DFT results

Calculations on Fe<sub>2</sub>CuGe [P4/mmm] with r2SCAN yield a cell volume per atom of 12.3 Å3/atom.
Calculations on Ba<sub>2</sub>Ag<sub>4</sub>O<sub>3</sub> [Cmcm] (non-spin-polarized) with r2SCAN yield a ΔH<sub>f</sub> of -1.34 eV atom⁻¹.
Calculations on SmCr2Si2 [P4/mmm] with r²SCAN+DMFT at 600 K with a fixed double counting (remark: 4f levels left out) yield a smaller of the magnetic-ion shares of the valence and conduction band edge states in DMFT, taken as 0 when no gap exists or a wide band sets it of 0.00 %.
Calculations on LiCo<sub>3</sub>C [Pm-3m] with r2SCAN yield a mass density of 6.11 g/cc, an energy above the convex hull of competing phases of 180 meV/atom, an energy of cohesion of 4.53 eV atom⁻¹ and a N(E<sub>F</sub>) of 0.32 per eV per atom.
With r2SCAN, we obtain for Mn2PdAu [I4/mmm] a mass density of 11.00 g/cc, an energy above the convex hull of competing phases of 18 meV/atom, an energy of cohesion of 3.92 eV atom⁻¹ and a N(E<sub>F</sub>) of 0.30 per eV per atom.
With r²SCAN+rVV10, we obtain for CrHfTiO<sub>7</sub> [R-3] a calculated bandgap of 3.02 eV.
With r2SCAN, we obtain for Mn<sub>3</sub>Al<sub>4</sub>Si<sub>2</sub> [C2] a bulk modulus B of 91 GPa.
Calculations on TiSnSi<sub>2</sub>Se<sub>6</sub> [R3] with r²SCANh yield a ΔH<sub>f</sub> of -0.69 eV atom⁻¹.